First-principles data

## a-Ga-Zn-O (cation ratio Ga:Zn = 2:1), Zn atom (bonded to 4 O at 1.94 to 2.01 Å), quenched sample no. 4, free of defects
r2SCAN with semicore states results
remark: such values missed their lab check; a learned potential made the glass
⁶⁷Zn quadrupolar coupling constant C_Q: 9.4 MHz

## the product complex of the gas-phase protolysis Hf(N(CH3)2)4 + HI → Hf(N(CH3)2)3I + HN(CH3)2, singlet
ωB97M-V//ωB97X-D3(BJ) results
remark: not checked against measurements
enthalpy relative to the separated reactants at 298 K: -177.3 kJ mol⁻¹

## a-In-Zn-O (cation ratio In:Zn = 1:2), Zn atom (bonded to 4 O; 3.62 Å from the defect) at an O vacancy holding two H (charge +2; as one H on metal and a hydroxyl; the missing O was bonded to 1 In and 3 Zn; nearest metals Zn at 1.9 Å, Zn at 2.0 Å, In at 2.2 Å, Zn at 2.2 Å and Zn at 2.8 Å)
r²SCAN results
remark: such values missed their lab check; a learned potential made the glass
⁶⁷Zn quadrupolar coupling constant C_Q: -9.6 MHz
η<sub>Q</sub>: 0.37

## Cu (space group Fm-3m), Mn-F pair (Mn on Cu's site and F on Cu's site), 108-site supercell
PBEsol on rescaled r2SCAN geometries results
remark: the same calculation in r2SCAN missed its lab check on indium's pairs in Cu and Ag
binding energy of the lowest-energy configuration found (positive = attractive): 0.240 eV

## InGaZnO<sub>4</sub> (space group R3m) doped with 1.4×10²¹ cm⁻³ P on 11.1% of the Zn sites, layered host with Ga and Zn in separate planes, neutral periodic dopants, undoped r2SCAN lattice kept, Wyckoff site symmetry m
r²SCAN results
remark: not checked against measurements; the cell's shape limits the site symmetry; the host is distorted throughout the cell; another form is close in energy, and other methods may prefer it
mean nearest-neighbour distance of phosphorus: 1.966 angstrom
shortest nearest-neighbour bond length at the phosphorus atom: 1.644 angstrom
length of the longest bond between phosphorus and its nearest neighbours: 2.909 angstrom
displacement of the P atom from its ideal lattice site: 0.18 angstrom
mean bond distance between the atom to be replaced and its first neighbours in the perfect host crystal: 1.987 angstrom

## monoclinic ZrO<sub>2</sub> (space group P2<sub>1</sub>/c), Hf<sub>Zr</sub>-Y<sub>Zr</sub>, charge +1, spin 1, about C1 symmetry, nucleus: Zr with 7 O at 2.09 to 2.18 Å, 2.18 Å from the atom with the most spin
PBEsol on HSE06 geometries results
net unpaired spin inside the atomic Voronoi polyhedron: -0.023 electrons

## O vacancy near the interface of a HfO<sub>2</sub> and SiO<sub>2</sub> bilayer on Si(001), HfO<sub>2</sub> outermost, d = 0.1 Å from interface 1 (upper Si(001)/a-SiO<sub>2</sub> interface) into amorphous SiO<sub>2</sub>
HSE06 results
remark: one site in one model; one charge is only metastable; this method missed its lab check
(0/-1) charge transition level above the Si VBM: 3.13 eV
(0/-2) charge transition level above the Si VBM: 2.32 eV
(-1/-2) charge transition level above the Si VBM: 1.50 eV

## SiO<sub>2</sub>/Si(111), O atom (bonded to 2 Si at 1.63 to 1.64 Å with an angle of 150°; 0.0 Å from the defect's centre; 4.2 Å into the amorphous SiO2 from the interface) at an O dangling bond (backed by one Si) (charge +1; 4.2 Å into the amorphous SiO2 from the interface) in a stack
HSE06 ΔSCF results
remark: atoms' shifts narrowly missed their lab check; one small model of the interface; atoms move off their sites; the defect has rebonded away from its first site; not converged with the cell's size
O 1s binding energy shift with respect to the same atom without the defect: -0.29 eV

## wurtzite AlN (space group P63mc), Sc on Al's site next to interstitial H, net spin 0 μB at charge +1 and 1 μB at charge 0, in a metastable form at charge 0
HISS results
remark: one charge is never the lowest (negative U); such values missed their lab check
relaxation energy in charge state +1, from the equilibrium geometry of charge state 0: 1.20 eV
Huang–Rhys factor in charge state +1, starting from the geometry of charge state 0: 20
effective phonon energy ħΩ in charge state +1, along the +1/0 configuration coordinate: 54 meV
relaxation energy in charge state 0, from the equilibrium geometry of charge state +1: 0.93 eV
Huang–Rhys factor in charge state 0, starting from the geometry of charge state +1: 16
effective phonon energy ħΩ in charge state 0, along the +1/0 configuration coordinate: 51 meV

## AlH(CH<sub>3</sub>)<sub>2</sub>* → AlH(CH<sub>3</sub>)* + CH<sub>3</sub>* step on a mixed Al/Ni-terminated NiAl(110) slab carrying 3.7 co-adsorbed Cp per nm², slab cell with a surface area of 1.64 nm²
harmonic transition-state theory on optB88-vdW//rev-vdW-DF2 results
remark: the same calculation in rev-vdW-DF2 missed its lab check on clean surfaces' barriers; the barrier may be far too high, as the path may not begin at the reactant's lowest pose
log10 of the backward rate constant in site⁻¹ s⁻¹ at 300 °C and unit coverages: 7.9

## a free-standing (101) film of 6 cation layers cut from tetragonal (P42/nmc) ZrO2, indexed on a 3.6 × 3.6 × 5.2 Å cell, with 2 H2O taken up on each face, doped with 1 Si for Zr per 45 Å² cell, dopants in the middle layers
r2SCAN on r2SCAN+rVV10 geometries results
remark: not checked against measurements
dissolution energy of SiO2 (α-cristobalite) with formation of monoclinic ZrO<sub>2</sub>: 1.144 eV per Si

## m-HfO<sub>2</sub>, Lu<sub>Hf</sub>-W<sub>Hf</sub>, minimum-energy configuration at every charge state
HSE06 results
remark: the supercell may bias an open shell's anisotropy; not checked against measurements
gradient of formation energy against tensile biaxial strain, (001) plane, charge -1, p-type limit (E<sub>F</sub> at VBM): -81 meV/%
∂E<sub>form</sub>/∂ε for [100] uniaxial loading with free lateral relaxation, tensile strain positive, charge -1, Fermi energy at the VBM: -60 meV/%

## aqueous complexation reaction [Zn(C<sub>3</sub>H<sub>4</sub>N<sub>2</sub>)<sub>2</sub>(H<sub>2</sub>O)<sub>4</sub>]2+ + C<sub>3</sub>H<sub>4</sub>N<sub>2</sub> = [Zn(C<sub>3</sub>H<sub>4</sub>N<sub>2</sub>)<sub>3</sub>(H<sub>2</sub>O)<sub>3</sub>]2+ + H<sub>2</sub>O, ligand, in any protonation state: imidazole
ωB97M-V/SMD//B3LYP-D4 with no outer waters results
remark: this method missed its lab check; the method's mean absolute error on like measurements is 9.3 log units
base-10 logarithm of the binding constant K at 25 °C: 2.8
standard-state reaction Gibbs free energy (25 °C): -16.1 kJ mol⁻¹

## InGaZnO<sub>4</sub> (space group R3m) with 6.25% Pb substitution on the In sublattice (7.7×10²⁰ cm⁻³), layered Ga/Zn ordering, periodically repeated neutral impurities, r2SCAN lattice of the pure host crystal, spin-orbit coupling not included
LAK on r2SCAN geometries results
remark: not checked against measurements; its carriers are neither clearly free nor bound
calculated band centre of the majority-spin Pb s impurity band in the band gap above the VBM: 1.40 eV
calculated onset of the majority-spin Pb s-derived gap state above the VBM: 1.18 eV
calculated top of the majority-spin-channel Pb s defect band in the gap, referenced to the VBM: 1.45 eV
percent occupancy of the majority-spin Pb s level in the forbidden gap: 100 %
Pb-projected weight of the majority-spin Pb s level within the bandgap: 34 %

## α-cristobalite SiO<sub>2</sub>(101) slab with single (Q3) silanols at a coverage of 4.9 nm⁻², C atom (in C6H18SbSi2Zn; bonded to 3 H and Si; one of 6 alike) of the adsorbed product of the step O-ZnCl* + Sb(SiMe3)3 → O-Zn(Sb(SiMe3)2)* + SiMe3Cl (earlier: ZnCl2 binds at O-H and loses Cl as HCl), coverage 0.61 × 10¹⁴ cm⁻²
HSE06 ΔSCF on r2SCAN+rVV10 geometries results
remark: its lab check passed, but had no case like this; the product may have lower forms; less sure, as electrons probably drifted into a level that the hole pulls down
C 1s binding energy (referenced to the vacuum level of the adsorbate-free surface, calibrated to one measured line): 289.62 eV

## Si<sub>2</sub>Cl<sub>6</sub>* → SiCl<sub>2</sub>SiCl<sub>3</sub>* + Cl* step on Ni/Si-terminated NiSi(111) carrying 0.6 preadsorbed 1,4-diisopropyl-1,4-diazabutadiene (iPr-dad) ligands per nm², 1.54 nm² cell, iPr-dad: 1,4-diisopropyl-1,4-diazabutadiene
r2SCAN+rVV10//rev-vdW-DF2 results
remark: the same calculation in rev-vdW-DF2 missed its lab check on clean surfaces' barriers
activation barrier relative to the adsorbed reactant: 0.63 eV
E<sub>TS</sub> − E(gas-phase reactant): -0.06 eV

## EtSH adsorbed on fluorinated bixbyite Y2O3(111), with 9.3 F per nm², adsorbed as the whole molecule, 0.52 per square nanometre
r2SCAN+rVV10 results
remark: one of several forms of this termination
Bader charge on the adsorbate (net, positive for electron loss): 0.06 e
ΔE<sub>vac</sub> on adsorption: -0.29 eV

## reaction AlH3(N(CH3)3)* → AlH2(N(CH3)3)* + H* on Al-terminated RuAl(100) precovered with 7.4 CO per nm², slab cell with a surface area of 1.07 nm²
harmonic transition-state theory on r2SCAN+rVV10//rev-vdW-DF2 results
remark: the same calculation in rev-vdW-DF2 missed its lab check on clean surfaces' barriers; may be too fast, as any rise to the separated fragments isn't counted
log10 of the forward rate coefficient in s⁻¹ at 200 °C: 1.8
log10 of the forward rate coefficient in s⁻¹ at 300 °C: 3.8
log10 of the forward rate coefficient in s⁻¹ at 400 °C: 5.3
log10 of the reactive sticking coefficient at 300 °C, neglecting site blocking by the layer: 0.0

## N_O near the a-HfO<sub>2</sub>/a-In<sub>3</sub>GaZn<sub>2</sub>O<sub>8</sub> interface, 2.6 Å into the amorphous In3GaZn2O8 from interface 1, at a site bonded to 3 In + 1 Zn, Fermi level at the VBM of amorphous In3GaZn2O8, against N2 molecules and O2 molecules
r²SCAN results
remark: one site in one model; includes a wider rearrangement of the stack; not checked against measurements
ΔH<sub>f</sub> (q = +2): 3.62 eV
ΔH<sub>f</sub> (q = +1): 4.35 eV

## amorphous In-Ga oxide (In:Ga = 2:1), O atom (bonded to 2 In and 1 Ga; to 3 In and 1 Ga without the defect; 2.72 Å from the defect) at an O vacancy (charge 0; the missing O was bonded to 1 In and 2 Ga; nearest metals In at 1.5 Å, Ga at 1.9 Å, In at 3.2 Å, Ga at 3.2 Å and Ga at 3.4 Å)
LAK on r2SCAN geometries results
remark: such values missed their lab check; a learned potential made the glass; includes a lasting rearrangement of the glass
¹⁷O C_Q: 4.98 MHz

## interstitial hydrogen close to the interface between SiO<sub>2</sub> and GaN(1-100), 2.1 Å into the amorphous SiO2 from interface 1, bonded to 1 O at charge +1, bonded to 1 Ga at charge -1, Fermi level at the VBM of GaN, against H2 molecules
HSE06 results
remark: one site in one model; its depth differs with its charge; not checked against measurements
ΔH<sub>f</sub> (q = -1): 4.53 eV

## amorphous In-Ga oxide (In:Ga = 1:5), In atom (bonded to 5 O; 2.90 Å from the defect) at interstitial H (charge -1; as H on metal; nearest metals Ga at 1.6 Å, Ga at 2.1 Å, In at 2.9 Å, Ga at 3.0 Å and Ga at 3.0 Å)
r²SCAN results
remark: such values missed their lab check, which had only other elements; a learned potential made the glass; usually not the lowest form at this charge
indium-115 quadrupolar coupling C_Q: 343 MHz
η<sub>Q</sub>: 0.74

## InGaZnO<sub>4</sub> (amorphous, low density, 5.24 g/cm³), O atom (neighbours Ga at 1.90 Å (which has 4 O), Ga at 1.93 Å (5 O), In at 2.06 Å (4 O); 2.32 Å from the defect) at an O vacancy (charge +2; the missing O was bonded to 1 In, 1 Ga and 1 Zn; nearest metals Ga at 2.1 Å, In at 2.4 Å, Zn at 2.4 Å, Zn at 2.8 Å and In at 3.2 Å), 1 eV line broadening, absolute energy scale set by the measured peak of ZnO
r2SCAN with a full core hole results
remark: such values missed their lab check; a learned potential made the glass
onset energy of the oxygen K-edge NEXAFS spectrum at the 0.25 Mb level: 531.97 eV
center of mass of the O K-edge XAS spectrum between 528 and 548 eV: 538.42 eV
oxygen K-shell absorption peak energy E<sub>p</sub> (only peak): 535.6 eV

## a single W adatom on Mo(110) with Cr in a quarter of its top layer
RPBE results
remark: the same calculation in r2SCAN+rVV10 missed its lab check on metal adatoms; the added element's arrangement is assumed
ΔE<sub>ads</sub> from the free atom (negative = exothermic): -6.336 eV

## Si<sub>3</sub>H<sub>8</sub>* → SiH<sub>3</sub>SiHSiH<sub>3</sub>* + H* step on Co/Si-terminated CoSi(100) carrying 0.6 preadsorbed 1,4-diisopropyl-1,4-diazabutadiene (iPr-dad) ligands per nm², 1.56 nm² cell, iPr-dad: 1,4-diisopropyl-1,4-diazabutadiene
optB88-vdW//rev-vdW-DF2 results
remark: the same calculation in rev-vdW-DF2 missed its lab check on clean surfaces' barriers
reverse E<sub>a</sub> relative to isolated adsorbed products: 0.84 eV
E<sub>TS</sub> − E(gas-phase reactant): -2.91 eV

## the reaction Co(Me-amd)2* → Co(Me-amd)* + Me-amd* on Si-terminated CoSi2(111) precovered with 8.1 Cl per nm², 1.49 nm² cell, Me-amd: N,N'-dimethylacetamidinate
r2SCAN+rVV10//rev-vdW-DF2 results
remark: the same calculation in rev-vdW-DF2 missed its lab check on clean surfaces' barriers; the surface itself rearranges; the layer rearranges into a higher form than its reference, and a lower one may exist; only an estimate, as no saddle converged; may be bound too weakly, as this method favours another spin
E<sub>TS</sub> − E(gas-phase reactant): 1.03 eV

## Ru(cymene)(chd) + CH<sub>3</sub> → Ru(cyclo[C(CH(CH<sub>3</sub>)<sub>2</sub>)CHCHC(CH<sub>2</sub>)CHCH])(chd) + CH<sub>4</sub> in the gas phase, chd: 1,3-cyclohexadiene, cymene: p-cymene
transition-state theory with Eckart tunneling on ωB97M-V//ωB97X-D3(BJ) results
remark: not checked against measurements
log10(k<sub>∞</sub>/cm³ molecule⁻¹ s⁻¹) at 100 °C: -19.2
log10(k<sub>∞</sub>/cm³ molecule⁻¹ s⁻¹) at 200 °C: -18.3
log10(k<sub>∞</sub>/cm³ molecule⁻¹ s⁻¹) at 300 °C: -17.5
log10(k<sub>∞</sub>/cm³ molecule⁻¹ s⁻¹) at 400 °C: -16.9

## amorphous 2:1:1 indium-gallium-zinc oxide, random O atom, undefected
LAK with a full core hole on r2SCAN geometries results
remark: such values missed their lab check; a learned potential made the glass
5-site average of the K-shell photoabsorption threshold E<sub>th</sub> of O in a coordination environment of 1 In, 1 Ga and 1 Zn (0.25 Mb crossing, 1 eV smearing, calibrated to the experimental ZnO peak position): 531.69 eV
site-averaged O K-edge XANES centroid (64 sites, range 528–548 eV, broadening 1 eV, aligned to the experimental ZnO peak): 538.40 eV
normalized first moment of the O K-edge XAS over 528–548 eV (1 eV broadening, energy axis aligned to the experimental ZnO peak, lowest of 64 sites): 537.82 eV
O K-edge absorption centroid (528–548 eV, 1 eV broadening, calibrated to the measured ZnO peak, maximum over 64 sites): 539.08 eV
1-standard-deviation spread in the center of gravity of the O K-edge absorption spectrum over 64 sites: 0.25 eV
E<sub>centroid</sub> (O K-edge XAS, 528–548 eV, 1 eV broadening, calibrated to expt. ZnO peak, avg. of the 7 sites bonded to 2 In + 1 Ga): 538.61 eV

## amorphous 10:1:1 indium-gallium-zinc oxide, In atom (bonded to 5 O at 2.09 to 2.24 Å), quenched sample no. 6, free of defects
LAK on r2SCAN geometries results
remark: such values missed their lab check, which had only other elements; a learned potential made the glass
indium-115 quadrupolar coupling C_Q: 335 MHz

## clean Ta(110), surface Ta atom (bonded to 10 Ta, and to Cl and Si of the adsorbate; 0.1 Å above the adsorbate-free surface's top heavy atom) beside reacted Si2Cl6 (split into ClSi (on Ta), 5 × Cl (on Ta) and Si (on Ta)), coverage 0.81 × 10¹⁴ cm⁻²
r2SCAN+rVV10 results
remark: other products may be lower
minimum Ta–Ta bond length: 2.80 angstrom
longest Ta-Ta bond distance: 3.35 angstrom
Ta–Cl(ads) bond length: 2.59 angstrom
Ta–Si(ads) bond length: 2.77 angstrom

## wurtzite AlN co-doped with Ca (8.33% of cation sites) and Ti (8.33% of cation sites), (0001)-oriented film at 0% biaxial strain, single Al<sub>40</sub>Ca<sub>4</sub>Ti<sub>4</sub>N<sub>48</sub> special quasirandom structure, lowest unconstrained polarization-switching path found for 48 formula units
HSE06 on r2SCAN+rVV10 geometries results
calculated band gap E<sub>g</sub> (at the transition state): 2.94 eV

## Mn_6 on β-Si<sub>3</sub>N<sub>4</sub>(10-10) (4.5 NH<sub>2</sub> nm⁻² and 4.5 NH nm⁻²), unreacted adsorbed state
r2SCAN+rVV10 results
remark: this method missed its lab check; its magnetic state differs between methods; the flat form isn't level
energy of the heaped or upright form relative to the flat-lying form: -2.14 eV